Relaxed structures from a DFT study of interstitial K in ScAl7N8 (Cm)

They can include metastable forms and reference structures, such as a clean host or a free molecule. Learned potentials proposed many of the starting structures, and made any amorphous part.

A periodic cell (Al28KN32Sc4, atomic moments summing to 0.5 μB), relaxed in r2SCAN with forces of up to 0.20 eV/Å left:
65
Lattice="-5.0116 6.3218 5.4805 5.0116 6.3218 -5.4805 -5.0257 6.3218 -5.484" pbc="T T T"
Al 0.011 11.126 -8.179
Al -2.637 12.687 -7.482
N -0.768 12.705 -7.458
Al -2.515 9.499 -7.355
N -0.642 9.536 -7.414
N -3.113 9.436 -5.551
Al 0.042 6.406 -5.487
N 1.988 6.352 -5.476
N 2.175 9.557 -5.509
Sc 0.071 9.736 -5.507
N -2.905 12.634 -5.525
Al -4.912 15.902 -5.478
N -2.999 15.9 -5.514
Al -0.992 12.468 -5.423
Al -2.414 7.94 -4.617
N -0.534 7.931 -4.589
N -5.628 8.016 -4.589
Al 2.545 7.965 -4.607
N -5.378 10.92 -4.465
Al -2.804 10.947 -4.457
Al -2.667 14.314 -4.5
N -5.564 17.344 -4.501
N -5.307 14.428 -4.447
N -0.957 11.014 -4.318
Al -5.074 7.963 -2.868
N 1.944 4.723 -2.808
Al 0.092 4.754 -2.823
N -3.028 7.925 -2.789
Al 0.074 7.998 -2.835
N 1.941 8.002 -2.812
Al 0.009 11.108 -2.758
N -3.041 4.801 -2.75
Al -4.992 11.069 -2.668
N -3.069 14.283 -2.651
N -3.138 11.07 -2.603
Al -4.935 14.303 -2.648
N -0.36 6.368 -2.09
Al -2.2 6.315 -1.971
N -0.601 12.672 -1.953
N -0.506 3.196 -1.912
Al -7.521 9.537 -1.891
N -5.637 9.484 -1.92
Al -7.46 12.682 -1.882
Al -2.409 3.222 -1.846
Al -2.393 9.523 -1.823
N -0.487 9.512 -1.806
N -5.556 12.687 -1.846
Al -2.488 12.673 -1.836
K -4.078 7.369 -0.595
Al 0.02 3.144 -0.066
N -7.944 12.695 -0.058
N -2.174 6.381 -0.031
Sc -0.063 6.35 -0.032
N -2.895 9.484 0.024
Sc -10.006 12.673 -0.034
Sc -5.104 9.538 0.052
Al -2.301 4.779 0.893
Al -2.417 11.079 0.903
Al -7.484 11.158 0.902
N -5.612 11.24 0.938
N -5.81 7.815 1
Al -2.139 8.007 0.998
N -3.058 4.799 2.672
Al -4.993 7.887 2.678
N -3.049 7.911 2.666

A periodic cell (Al56KN64Sc8, atomic moments summing to 0.5 μB), relaxed in r2SCAN:
129
Lattice="-10.0372 -6.3218 -0.0035 10.0372 -6.3218 0.0035 0.0141 -6.3218 10.9645" pbc="T T T"
N -2.867 -9.478 0.01
Al 0.048 -9.494 0.019
N 2.001 -9.474 0.006
Sc -4.959 -9.324 0.011
N -2.249 -6.308 0.004
Sc -0.079 -6.326 0.01
N 2.074 -6.308 0.002
Al 5.043 -6.267 0.034
N 7.015 -6.317 0.02
N -2.94 -3.163 0.04
Al 0.041 -3.156 0.004
Sc 4.905 -9.427 0.09
Al -5.96 -6.541 0.074
Al -2.45 -11.046 0.943
Al -2.333 -7.909 0.932
Al 7.573 -7.902 0.95
Al 2.564 -4.751 0.933
N -0.541 -11 0.988
Al 2.418 -11.013 1.018
N -0.442 -8.066 1.041
Al 2.508 -7.847 0.958
N 4.411 -7.749 1.011
N -5.783 -4.866 1.036
N 4.46 -4.768 0.967
Al -2.214 -4.686 1.037
N -0.56 -1.659 0.993
Al -7.72 -8.054 1.073
N -0.397 -4.574 1.062
N -5.91 -7.967 1.197
Al -4.991 -11.057 2.73
N -3.074 -11.069 2.749
N -3.088 -7.88 2.717
Al -5.009 -4.79 2.737
N -3.085 -4.767 2.727
Al -0.014 -11.043 2.78
N 1.88 -11.048 2.813
Al -5.007 -7.886 2.78
Al 0.077 -7.932 2.78
N 1.977 -7.915 2.792
Al 5.052 -7.87 2.761
N 6.96 -7.886 2.758
Al 9.984 -7.922 2.804
Al 0.109 -4.71 2.802
N 2 -4.719 2.788
N -8.214 -7.929 2.863
Al -2.522 -9.469 3.63
N -0.644 -9.474 3.564
N -5.665 -6.322 3.572
Al -2.432 -6.329 3.639
N 4.418 -6.309 3.553
N -0.67 -3.181 3.565
Al -2.462 -12.632 3.662
N -0.56 -12.634 3.683
Al 2.482 -12.65 3.667
Al -7.438 -9.478 3.687
N -5.527 -9.477 3.69
Al 2.596 -9.486 3.674
N 4.513 -9.491 3.655
Al 7.495 -9.492 3.652
N -0.507 -6.322 3.661
Al 2.541 -6.319 3.66
N -2.952 -12.64 5.483
Al 0.039 -12.642 5.517
N 1.996 -12.642 5.52
Sc 5.018 -12.64 5.497
N -7.977 -9.473 5.487
Al -4.966 -9.469 5.496
N -3.03 -9.48 5.491
Sc 0.014 -9.474 5.476
N 2.09 -9.485 5.483
Al 5.057 -9.48 5.522
N 6.998 -9.482 5.504
Sc 10.028 -9.483 5.479
N -2.955 -6.322 5.463
Al 0.024 -6.325 5.51
N 1.984 -6.329 5.507
Sc 5.02 -6.331 5.487
Al -2.464 -14.21 6.418
Al 2.58 -14.242 6.428
Al -2.443 -11.071 6.406
Al 7.558 -11.079 6.422
Al -7.509 -11.041 6.398
N -5.633 -10.95 6.394
Al 2.583 -11.045 6.43
Al -2.477 -7.886 6.416
Al 2.571 -7.928 6.426
N -0.578 -14.138 6.459
N -0.564 -11.141 6.456
N 4.461 -10.966 6.483
N -5.576 -8.001 6.481
N 4.453 -8.001 6.49
N -0.603 -7.809 6.459
N -0.601 -4.837 6.457
Al -5.063 -11.034 8.106
N -3.046 -14.218 8.241
Al 0.127 -14.24 8.188
N 2.011 -14.231 8.232
N -3.059 -11.087 8.208
Al 0.111 -11.06 8.196
N 1.996 -11.059 8.227
Al 10.029 -11.062 8.214
N -8.153 -11.038 8.2
N 6.972 -11.038 8.243
Al -4.981 -7.916 8.247
N -3.07 -7.915 8.24
Al -0.007 -7.904 8.21
N 1.88 -7.93 8.204
Al -4.985 -14.21 8.285
Al 5.055 -11.03 8.254
N -0.401 -12.656 8.926
Al -2.224 -12.708 9.036
Al -7.605 -12.646 8.984
N -5.763 -12.615 8.993
N -0.615 -6.323 9.021
Al -2.417 -15.792 9.147
N -0.5 -15.793 9.136
Al 2.531 -15.814 9.119
Al 7.526 -12.635 9.128
N -5.607 -9.506 9.054
Al -2.429 -9.476 9.133
N -0.529 -9.498 9.136
Al 2.532 -9.479 9.125
N 4.404 -9.472 9.052
Al 2.582 -12.638 9.154
N 4.513 -12.641 9.152
K -4.089 -11.573 10.36
N 1.946 -9.513 10.946
Sc 0.019 -6.331 10.949
N -7.897 -12.696 10.955

A periodic cell (Al28KN32Sc4, atomic moments summing to 0.5 μB), relaxed in r2SCAN with forces of up to 0.12 eV/Å left:
65
Lattice="-5.0116 6.3218 5.4805 5.0116 6.3218 -5.4805 -5.0257 6.3218 -5.484" pbc="T T T"
Al -0.101 11.097 -8.188
N -0.62 9.472 -7.404
Al -2.514 9.467 -7.28
Al -2.459 12.683 -7.29
N -0.551 12.673 -7.313
N 1.961 6.379 -5.501
Al -4.995 9.493 -5.456
Sc -0.001 9.466 -5.452
N 2.068 9.474 -5.492
Al 0.05 12.561 -5.491
N -2.872 12.678 -5.466
Sc -5.003 12.823 -5.501
Sc -5.037 18.872 -5.469
Al 0.073 6.387 -5.433
N -3.042 9.468 -5.443
Al 2.562 7.924 -4.558
N -5.599 7.952 -4.57
N -5.597 11.019 -4.566
Al -2.479 11.083 -4.565
Al -2.461 7.861 -4.545
N -0.604 11.137 -4.51
Al -2.149 14.114 -4.543
N -5.863 17.296 -4.482
N -0.587 7.817 -4.445
K -4.099 15.752 -4.36
N -5.958 14.22 -4.348
N -3.084 4.721 -2.782
N -3.118 7.846 -2.776
Al -4.987 7.883 -2.818
Al -5.001 11.083 -2.819
N -3.133 11.124 -2.791
N -3.075 14.21 -2.774
N 1.966 7.906 -2.745
Al -0.011 11.072 -2.747
Al -5.132 14.141 -2.661
Al 0.064 4.766 -2.634
N 1.94 4.756 -2.624
Al 0.021 7.924 -2.616
N -5.493 9.477 -2.092
Al -2.668 9.495 -2.022
N -0.775 9.548 -1.952
Al -2.524 6.29 -1.853
N -0.666 6.306 -1.929
Al -7.391 9.462 -1.868
Al -2.522 12.645 -1.85
N -0.647 12.619 -1.909
Al -2.445 3.153 -1.82
N -0.542 3.156 -1.82
Al -7.484 12.58 -1.783
N -5.577 12.582 -1.764
N -2.937 9.448 -0.061
Al -1.05 9.366 -0.095
Sc -5.098 9.477 -0.071
N -3.083 6.23 -0.029
N -7.201 9.483 -0.007
N -7.936 12.571 0.039
Al -2.44 4.71 0.922
N -5.302 7.727 1.037
Al -2.775 7.77 1.037
Al -7.16 11.148 0.96
Al -2.709 11.128 0.992
N -5.303 11.209 1.043
N -3.086 4.713 2.761
Al -4.972 7.864 2.852
N -3.115 7.853 2.904

A periodic cell (Al56KN64Sc8, atomic moments summing to 0.5 μB), relaxed in r2SCAN:
129
Lattice="-10.0372 -6.3218 -0.0035 10.0372 -6.3218 0.0035 0.0141 -6.3218 10.9645" pbc="T T T"
Al 0.025 -9.484 0.029
N 1.986 -9.484 0.026
Sc 5 -9.487 0.031
N -7.971 -6.321 0.007
N -3.052 -6.316 0.023
Sc -0.02 -6.326 0
N 2.051 -6.319 0.014
N 6.992 -6.332 0.031
Sc 10.029 -6.318 0.005
N -2.971 -3.16 0.009
Al 0.017 -3.158 0.033
N 1.978 -3.156 0.027
Sc 5.002 -3.157 0.007
Al -4.99 -6.3 0.073
Al 5.053 -6.334 0.062
Al -2.491 -11.052 0.939
Al 2.563 -11.087 0.949
Al -7.476 -7.885 0.944
Al -2.495 -7.914 0.94
Al 2.544 -7.875 0.936
Al 2.556 -4.755 0.944
N -0.617 -10.967 0.968
N -0.621 -8.002 0.967
Al 7.561 -7.926 0.964
N -5.596 -7.809 0.989
N 4.422 -7.801 1.001
N -5.596 -4.828 1.045
N 4.44 -4.834 0.992
Al -2.476 -4.722 0.952
N -0.59 -4.657 0.965
N -0.595 -1.661 0.972
Al -0.03 -11.066 2.722
N 1.862 -11.084 2.717
Al -9.964 -7.911 2.709
N -8.073 -7.905 2.737
Al -0.036 -7.894 2.719
N 1.852 -7.861 2.708
Al 0.077 -4.732 2.708
N 1.973 -4.734 2.742
Al -4.996 -11.076 2.757
N -3.084 -11.085 2.756
Al -5 -7.878 2.762
N -3.084 -7.879 2.759
Al 5.028 -7.882 2.756
N 6.945 -7.92 2.783
N -3.059 -4.732 2.762
Al 5.057 -11.042 2.867
N -0.492 -3.162 3.435
N -0.633 -9.481 3.53
Al 2.389 -9.464 3.467
N 4.264 -9.415 3.542
N -5.667 -6.334 3.548
N -0.544 -12.656 3.647
Al 2.508 -12.646 3.629
Al -2.53 -9.481 3.637
Al 7.667 -9.495 3.641
N -0.526 -6.306 3.646
Al 2.514 -6.317 3.623
N 4.398 -6.318 3.561
Al -2.454 -12.664 3.656
Al -7.462 -9.478 3.656
N -5.534 -9.483 3.657
Al -2.438 -6.3 3.657
Al 4.029 -9.601 5.387
N 2.107 -9.51 5.444
N -2.926 -12.664 5.495
N 1.951 -12.667 5.459
Al 0.06 -12.626 5.472
Sc 5.053 -12.5 5.472
N -7.942 -9.478 5.472
Al -5.004 -9.464 5.51
N -3.023 -9.489 5.495
Sc -0.013 -9.493 5.459
N 7.819 -9.473 5.489
Sc 9.978 -9.475 5.455
Al 0.072 -6.352 5.472
Sc 5.006 -6.368 5.498
N -2.869 -6.326 5.496
N 1.98 -6.313 5.46
Al 2.567 -14.243 6.411
Al -2.196 -14.122 6.426
Al 7.86 -11.176 6.413
Al -2.471 -11.074 6.425
Al -7.5 -11.034 6.412
Al -2.458 -7.903 6.428
N -0.38 -14.049 6.518
Al 2.341 -11.19 6.532
N -0.565 -11.145 6.47
N -5.593 -10.989 6.46
N -5.576 -7.954 6.454
N 4.236 -7.978 6.491
N -0.546 -7.836 6.467
Al 2.405 -7.826 6.478
N -0.357 -4.913 6.51
N 4.145 -11.063 6.632
K 5.959 -9.531 6.673
N -3.082 -14.22 8.213
N -3.073 -11.053 8.238
N 6.967 -11.087 8.226
Al -4.984 -11.033 8.223
Al -4.983 -7.928 8.213
N -3.069 -7.918 8.239
Al -5.079 -14.17 8.281
Al 0.103 -14.196 8.265
N 1.993 -14.213 8.262
Al -9.93 -11.093 8.263
N -8.042 -11.075 8.261
Al -0.04 -11.085 8.271
N 1.845 -11.095 8.33
Al 4.945 -11.142 8.326
Al -0.007 -7.886 8.256
N 1.895 -7.878 8.286
N -0.651 -12.662 9.045
N -5.612 -9.483 9.038
N 4.379 -9.481 9.03
N -0.627 -6.315 9.042
N -0.498 -15.807 9.139
Al 2.55 -15.803 9.139
Al 7.532 -12.656 9.142
Al -2.524 -12.647 9.138
Al 2.478 -9.487 9.142
Al -2.413 -15.811 9.15
Al 2.572 -12.663 9.179
N 4.483 -12.696 9.208
Al -7.458 -12.63 9.167
N -5.547 -12.609 9.18
Al -2.461 -9.481 9.153
N -0.552 -9.477 9.159
N -2.958 -15.806 10.954

A periodic cell (Al28KN32Sc4, atomic moments summing to 0.6 μB), relaxed in r2SCAN with forces of up to 0.20 eV/Å left:
65
Lattice="-5.0116 6.3218 5.4805 5.0116 6.3218 -5.4805 -5.0257 6.3218 -5.484" pbc="T T T"
Sc -0.034 12.624 -10.902
Al -0.005 10.976 -8.306
N -0.645 9.377 -7.533
N -0.544 12.626 -7.505
Al -2.572 9.458 -7.355
Al -2.43 12.613 -7.435
Sc -4.745 12.546 -5.631
Al -0.433 12.555 -5.566
N -2.683 16.01 -5.594
N -2.968 6.383 -5.488
N -3.022 9.484 -5.483
Sc -0.027 9.491 -5.543
N 2.033 9.531 -5.468
Al -4.982 9.604 -5.471
N -2.504 12.612 -5.547
Al -4.603 15.872 -5.547
N 1.997 6.323 -5.449
Al 0.057 6.385 -5.446
Al 2.546 7.955 -4.569
N -5.613 8.063 -4.576
N -5.622 17.141 -4.595
Al -2.463 7.926 -4.547
N -0.581 7.862 -4.503
Al -2.434 11.021 -4.531
N -5.674 11.105 -4.525
Al -2.529 14.247 -4.524
N -4.372 14.342 -4.53
N -0.586 11.068 -4.443
N 1.979 4.718 -2.801
Al -4.979 7.945 -2.821
N -3.092 7.95 -2.76
Al -4.995 11.117 -2.799
N -3.11 4.738 -2.749
Al -0.015 7.918 -2.73
N 1.912 7.901 -2.747
N -3.086 11.075 -2.743
Al 0.043 11.057 -2.716
Al -4.629 14.237 -2.683
Al 0.071 4.845 -2.647
N -2.753 14.247 -2.537
N -5.623 9.517 -2.101
Al -7.47 9.53 -2.005
N -0.733 6.411 -1.906
N -0.6 12.567 -1.864
N -5.517 12.711 -1.85
Al -2.392 3.263 -1.766
N -0.533 3.263 -1.794
Al -2.615 6.363 -1.817
Al -2.512 9.486 -1.799
N -0.523 9.481 -1.758
Al -2.446 12.582 -1.778
Al -7.501 12.693 -1.839
Sc -5.394 9.668 -0.094
N -3.33 6.308 -0.04
N -3.264 9.483 -0.048
Al -2.548 4.823 0.898
Al -3.73 7.854 0.902
Al -2.532 10.984 0.869
N -5.555 7.873 1.006
K -1.523 8.048 0.997
Al -7.412 11.231 0.983
N -5.56 11.302 1.073
N -3.076 4.807 2.725
N -3.294 7.889 2.777
Al -5.235 7.912 2.918

A periodic cell (Al56KN64Sc8, atomic moments summing to 0.5 μB), relaxed in r2SCAN:
129
Lattice="-10.0372 -6.3218 -0.0035 10.0372 -6.3218 0.0035 0.0141 -6.3218 10.9645" pbc="T T T"
N -2.985 -9.474 0.012
Al 0.036 -9.482 0.043
N 2.073 -9.478 0.027
N -7.853 -6.279 0.003
N -3.181 -6.323 0.006
Al 5.023 -6.297 0.047
N 6.982 -6.307 0.017
Sc 4.895 -3.192 0.006
Al -2.451 -11.039 0.939
Al -7.425 -7.86 0.945
Al -2.485 -7.901 0.931
Al 7.444 -7.907 0.929
Al -3.655 -4.786 0.939
Al 2.54 -11.075 0.963
N -0.545 -10.988 0.974
N -0.572 -7.94 0.971
Al 2.574 -7.868 0.999
N -5.565 -7.812 1.049
N 4.428 -4.855 1.032
N -5.516 -4.838 1.009
Al 2.477 -4.747 0.96
N 0.577 -4.565 0.977
N -0.712 -1.794 1.002
N 4.443 -7.769 1.062
K -1.538 -4.229 1.181
Al 0.03 -11.058 2.735
N -8.123 -7.959 2.736
Al 0.028 -7.904 2.744
Al -0.01 -1.662 2.724
Al -4.983 -11.093 2.765
N -3.054 -11.086 2.761
N 1.965 -11.056 2.766
Al -4.941 -7.88 2.775
N -3.04 -7.871 2.767
N 1.942 -7.897 2.784
Al 5.07 -7.904 2.794
N 6.961 -7.928 2.785
N -3.283 -4.776 2.828
Al 0.384 -4.741 2.847
Al 4.861 -11.091 2.927
N 2.217 -4.745 2.949
N -0.599 -9.482 3.546
N -0.639 -3.273 3.508
Al -2.49 -9.488 3.642
N -5.722 -6.378 3.59
N 4.484 -6.356 3.608
N -0.49 -6.281 3.637
Al -2.428 -12.656 3.656
N -0.505 -12.676 3.654
Al 2.443 -12.69 3.66
Al -7.35 -9.457 3.709
N -5.453 -9.459 3.69
Al 2.53 -9.468 3.69
N 4.434 -9.462 3.714
Al 7.49 -9.513 3.692
Al 2.621 -6.359 3.722
Al -2.423 -6.307 3.661
Al 0.023 -12.655 5.519
N 1.964 -12.654 5.505
Sc -4.96 -12.648 5.518
N -2.899 -12.648 5.491
N -7.955 -9.468 5.497
Al -4.935 -9.48 5.523
N -2.983 -9.484 5.514
Sc -0.018 -9.481 5.507
N 2.053 -9.495 5.501
Al 5.049 -9.491 5.54
N 7.007 -9.491 5.527
Sc -4.982 -6.34 5.484
N -2.906 -6.329 5.487
Al 0.059 -6.329 5.529
N 2.006 -6.341 5.526
Sc 0.015 -3.159 5.463
Al -2.439 -14.214 6.442
Al 2.56 -14.233 6.431
Al -7.471 -11.051 6.418
Al -2.437 -11.082 6.447
Al 2.55 -11.067 6.424
Al 7.61 -11.085 6.438
Al -2.417 -7.89 6.449
Al 2.564 -7.926 6.427
N -0.57 -14.147 6.478
N -0.562 -11.169 6.493
N -5.588 -10.965 6.451
N 4.441 -10.999 6.459
N -5.587 -7.99 6.457
N 4.45 -8.004 6.463
N -0.544 -7.807 6.514
N -0.55 -4.822 6.464
Al -4.937 -14.251 8.197
N -3.041 -14.224 8.245
Al 0.023 -14.192 8.244
N 1.93 -14.198 8.221
N -8.11 -11.088 8.223
N -3.091 -11.058 8.242
N 1.97 -11.082 8.243
Al 5.113 -11.067 8.205
N 7.005 -11.053 8.234
Al -4.992 -11.047 8.207
Al -4.956 -7.92 8.201
N -3.06 -7.926 8.241
N 1.976 -7.909 8.212
Al 0.024 -4.761 8.241
Al 0.047 -11.087 8.258
Al 0.063 -7.906 8.319
N -5.698 -9.475 8.92
Al 2.651 -9.477 9.039
N 4.51 -9.5 8.958
N -0.631 -6.309 9.031
Al 2.464 -15.803 9.067
Al -7.48 -12.661 9.11
N -5.568 -12.662 9.076
Al 2.65 -12.661 9.103
N 4.555 -12.655 9.125
Al -2.505 -12.629 9.149
N -0.621 -12.635 9.079
Al 7.537 -12.646 9.134
Al -2.436 -15.803 9.165
N -0.497 -15.796 9.162
Al -2.484 -9.498 9.171
N -0.551 -9.54 9.193
Sc 4.712 -15.687 10.876
Al -5.155 -12.769 10.892
N 2.241 -12.739 10.9
N -3.268 -9.464 10.927
N 2.392 -9.4 10.88
Al 0.451 -9.274 10.869
Sc 0.22 -12.62 10.953
Sc 0.032 -6.459 10.951

A periodic cell (Al28KN32Sc4, charge -1), relaxed in r2SCAN with forces of up to 0.15 eV/Å left:
65
Lattice="-5.0116 6.3218 5.4805 5.0116 6.3218 -5.4805 -5.0257 6.3218 -5.484" pbc="T T T"
Al 0.046 11.053 -8.204
Al -2.51 9.547 -7.437
N -0.678 9.548 -7.432
Al -2.454 12.638 -7.348
N -0.56 12.632 -7.317
Al -2.497 15.746 -7.343
N -3.105 9.458 -5.671
N 2.152 9.412 -5.553
N -2.814 6.351 -5.49
N 2.679 6.384 -5.523
Al -0.79 6.496 -5.522
Sc 0.001 9.313 -5.511
Sc -4.986 12.631 -5.502
N -2.917 12.627 -5.499
Al -0.024 12.618 -5.46
Al -4.973 15.82 -5.516
N -3.049 15.807 -5.513
Al -2.506 10.923 -4.689
N -5.642 10.96 -4.642
N -5.614 14.333 -4.636
Al -2.531 14.253 -4.568
Al -2.724 7.995 -4.475
Al 2.758 7.958 -4.477
N -5.396 8.069 -4.458
N -0.596 11.103 -4.518
N -5.478 17.256 -4.489
N -0.902 7.961 -4.33
N -3.295 10.597 -3.05
Al -5.086 10.949 -2.853
Al 0.038 4.803 -2.82
N 1.937 4.804 -2.83
N 1.926 7.868 -2.764
Al 0.235 10.958 -2.84
Al -5.233 14.295 -2.831
N -3.285 14.391 -2.754
N -3.071 4.744 -2.729
Al -4.957 7.91 -2.667
Al -0.015 7.892 -2.746
N -3.119 7.821 -2.628
K -1.933 12.425 -2.592
Al -7.764 12.619 -1.994
N -5.735 12.58 -2.046
Al -2.418 3.199 -1.901
N -0.51 3.152 -1.936
N -0.606 6.31 -1.939
N -5.675 9.428 -1.901
Al -2.47 9.438 -1.908
Al -2.492 6.291 -1.838
N -0.521 9.523 -1.845
Al -3.638 13.5 -1.032
Al 0.037 3.186 -0.078
N -2.937 9.55 -0.075
N -3.075 6.309 -0.01
Sc -5.017 9.541 -0.007
Sc -0.057 12.653 -0.043
Al -2.449 4.696 0.83
Al -2.445 7.948 0.789
Al -7.552 11.061 0.937
Al -2.342 11.081 0.87
N -5.665 11.207 0.943
N -5.644 7.818 0.998
N -2.945 4.566 2.605
N -2.923 8.025 2.569
Al -4.781 7.956 2.654
N -4.698 6.307 3.464

A periodic cell (Al56KN64Sc8, charge -1), relaxed in r2SCAN:
129
Lattice="-10.0372 -6.3218 -0.0035 10.0372 -6.3218 0.0035 0.0141 -6.3218 10.9645" pbc="T T T"
N -2.866 -9.508 -0.001
N 1.988 -9.451 0.001
Al 0.059 -9.445 0.022
N -3.069 -6.329 0.003
N 7.675 -6.268 0.026
Sc 9.998 -6.321 0.045
Sc 5.026 -3.294 0.013
Al -0.009 -3.168 0.002
N -7.917 -6.313 0.089
Al 2.568 -11.068 0.943
Al -7.469 -7.887 0.937
Al -2.476 -7.894 0.926
Al 7.672 -7.907 0.911
Al -2.487 -4.74 0.916
Al -2.261 -11.002 1.039
N -0.572 -7.942 0.977
Al 2.525 -7.914 0.961
N -5.578 -7.844 0.97
N 4.389 -7.74 0.969
N -5.574 -4.782 0.964
N -0.583 -4.689 0.978
Al 2.368 -4.64 1.023
N -0.509 -1.745 1.029
N -0.42 -10.875 1.051
N 4.156 -4.708 1.172
N -3.089 -11.083 2.724
Al -4.995 -7.899 2.724
N -3.077 -7.894 2.742
N 6.958 -7.88 2.707
Al 5.054 -7.837 2.703
Al -4.988 -4.75 2.721
N -3.076 -4.763 2.745
Al -5.017 -11.066 2.764
Al 0.115 -11.026 2.782
N 1.999 -11.034 2.778
Al -9.971 -7.946 2.756
N -8.072 -7.93 2.766
Al 0.008 -7.904 2.754
N 1.915 -7.899 2.752
Al -0.052 -4.735 2.778
N 1.825 -4.726 2.817
N -0.624 -9.475 3.542
N -5.623 -6.319 3.529
Al -2.429 -12.651 3.616
Al 2.531 -12.65 3.628
N -0.509 -12.641 3.632
Al -2.507 -9.501 3.59
Al 2.6 -9.464 3.64
Al 7.502 -9.471 3.612
N 4.513 -9.447 3.619
Al 2.479 -6.308 3.65
N 4.369 -6.316 3.551
N -0.663 -3.158 3.564
Al -7.469 -9.49 3.659
N -5.554 -9.48 3.669
Al -2.474 -6.33 3.673
N -0.565 -6.333 3.705
N -2.939 -12.671 5.433
N -3.038 -9.57 5.381
N 2.05 -9.475 5.433
Al 0.005 -12.66 5.484
N 1.954 -12.65 5.472
Sc 4.976 -12.664 5.484
N -8.026 -9.506 5.451
Al -4.978 -9.502 5.48
Sc -0.018 -9.484 5.475
Al 5.05 -9.47 5.463
N 6.991 -9.487 5.47
N -2.979 -6.349 5.511
N 1.971 -6.326 5.508
Sc 5.036 -6.326 5.467
Sc -0.052 -3.213 5.496
Al 0.006 -6.34 5.557
Al -2.534 -8.036 6.328
Al 2.499 -14.265 6.379
Al -2.498 -14.214 6.413
N -0.61 -14.151 6.447
N -0.605 -11.172 6.444
Al -2.496 -11.112 6.406
Al -7.439 -11.034 6.391
N -5.567 -10.978 6.439
Al 2.509 -11.044 6.372
Al 7.493 -11.047 6.435
N 4.384 -10.944 6.39
N -5.685 -8.035 6.378
N 4.477 -8.002 6.44
Al 2.605 -7.939 6.378
N -0.617 -7.839 6.511
N -0.653 -4.868 6.559
N -3.281 -8.352 7.966
Al -5.043 -8.016 8.129
N 2.089 -8.025 8.143
N -3.107 -14.225 8.223
Al 0.002 -14.223 8.202
N 1.881 -14.237 8.19
N -3.099 -11.162 8.214
Al -5.031 -11.079 8.236
Al -0.01 -11.092 8.202
N 1.895 -11.083 8.188
Al -9.817 -11.031 8.223
N -7.968 -10.961 8.159
Al 4.893 -10.986 8.159
Al 0.253 -7.991 8.195
N 6.793 -10.885 8.258
Al 4.977 -7.906 8.251
K -1.922 -6.552 8.445
N 4.37 -12.703 8.936
N -0.626 -12.664 9.027
Al 2.502 -12.672 8.99
N 0.298 -6.351 9.036
N -0.51 -15.815 9.135
Al 2.541 -15.775 9.117
Al -2.421 -15.726 9.116
Al -7.711 -12.652 9.14
Al -2.531 -12.674 9.127
N -5.627 -12.65 9.133
Al -2.491 -9.567 9.065
N -5.657 -9.505 9.051
N -0.539 -9.492 9.112
Al 2.511 -9.524 9.127
N 4.348 -9.477 9.054
Al 6.465 -11.737 9.981
Sc 5.053 -15.733 10.949
Sc 0.065 -12.638 10.934
N 2.203 -12.607 10.915
N -2.905 -9.476 10.933
Al -5.06 -12.649 10.959
Al 4.36 -12.463 10.96
N 1.923 -9.46 10.95

A periodic cell (Al28KN32Sc4, charge -2, atomic moments summing to 0.5 μB), relaxed in r2SCAN with forces of up to 0.43 eV/Å left:
65
Lattice="-5.0116 6.3218 5.4805 5.0116 6.3218 -5.4805 -5.0257 6.3218 -5.484" pbc="T T T"
Al 0.017 11.061 -8.265
N -0.675 12.624 -7.45
Al -2.691 15.851 -7.468
N -0.639 9.54 -7.381
Al -2.51 12.676 -7.416
Al -2.521 9.556 -7.242
Al -0.213 12.587 -5.585
N -3.021 12.757 -5.639
Al 0.048 6.37 -5.489
N 2.09 9.442 -5.534
Sc 0.022 9.582 -5.463
N -2.789 15.844 -5.519
Al -4.709 15.916 -5.466
N -3.082 9.53 -5.423
N -5.679 11.079 -4.666
Al 2.607 7.911 -4.632
N -5.568 8.038 -4.566
Al -2.615 11.226 -4.625
N -5.622 17.306 -4.567
Al -2.5 7.889 -4.534
N -0.609 7.869 -4.52
N -0.738 11.159 -4.45
Al -2.518 14.216 -4.542
N -5.225 14.55 -4.361
N -3.359 11.574 -3.024
N -3.078 4.575 -2.933
N 1.998 7.849 -2.893
Al -5.113 11.193 -2.857
Al 0.093 4.741 -2.811
N -3.167 7.634 -2.757
Al 0.132 7.883 -2.805
Al 0.162 11.175 -2.808
N 1.953 4.758 -2.739
Al -5.058 7.94 -2.74
N -2.976 14.33 -2.689
Al -4.828 14.313 -2.618
Al -2.443 6.053 -2.099
N -0.588 6.299 -2.057
N -5.738 9.588 -2.121
K -2.193 9.806 -2.045
N -0.596 12.651 -1.962
Al -2.38 3.183 -1.856
N -0.483 3.188 -1.878
Al -7.434 12.728 -1.856
Al -2.498 12.732 -1.92
N 0.191 9.523 -1.849
N -5.573 12.766 -1.811
Al -3.184 7.754 -0.675
N -3.425 5.85 -0.448
Sc -0.159 6.52 -0.051
Sc -5.221 9.431 -0.121
N -7.961 12.652 -0.05
N -3.007 12.651 -0.055
Al 0.012 3.229 -0.013
N -3.11 9.462 0.268
Al -2.503 4.787 0.774
Al -7.384 11.103 0.838
Al -2.504 11.071 0.924
N -5.538 11.212 0.932
N -5.655 7.738 0.992
Al -2.044 8.255 1.241
N -2.988 4.933 2.591
Al -4.941 7.905 2.687
N -3.028 7.981 2.841
Sc -5.003 6.348 5.456
